zinc-blende BP, C in an interstitial position, charge state q = 0 / r2SCAN / shortest C–B interatomic distance 1.44 Å / radial force constant of the shortest C–B pair 32.5 eV/Å² / C-P bond length (2 nearest P atoms) 1.71 Å / C–P bond-stretching stiffness for each of the 2 P atoms closest to C 21.5 eV/Å²